{"formula": "fluorinated m-HfO₂(1̄11) with 18.3 F/nm²", "case": "reaction Hf* + 4 F* + 4 NH3(g) → Hf vacancy + Hf(NH2)4(g) + 4 HF(g) at a top Hf atom (originally bonded to 6 F; already out on the surface, 6.3 Å from its lattice site), restructured surface, 1.31 nm² supercell", "xc": "HSE06-D3(BJ)//r2SCAN+rVV10", "remark": "r2SCAN+rVV10 missed its lab check on which materials etch; the surface has many rebuilt forms, and lower ones may exist; the surface is metastable, as it has a lower form", "ΔE_rxn per atom removed (overall reaction) [eV]": 7.19}
{"formula": "α-AlF3(01-12) at its sixfold site", "case": "reaction Al* + 3 F* + 3 CH3COOH(g) → Al vacancy + Al(CH3COO)3(g) + 3 HF(g) at a top Al atom (originally bonded to 6 F), 1.92 nm² cell", "xc": "HSE06-D3(BJ)//r2SCAN+rVV10", "remark": "r2SCAN+rVV10 missed its lab check on which materials etch", "ΔE_rxn per atom removed (overall reaction) [eV]": 4.89}
{"formula": "ZrF₄ in the amorphous phase", "case": "reaction Zr* + 4 F* + 2 pyridine(g) → Zr vacancy + ZrF4(py)2(g) (py = pyridine) at a top Zr atom (originally bonded to 6 F), 1.39 nm² supercell", "xc": "RPBE//r2SCAN+rVV10", "remark": "not checked against measurements; one site of one small amorphous model", "ΔE_rxn per atom removed (overall reaction) [eV]": 0.26}